Simulation summary

Mn3Fe2O5 (space group R-3m) by PBE+U -> calculated band-gap energy 0.00 eV
HfSeTe (space group P3m1) by LAK -> calculated band-gap energy 0.00 eV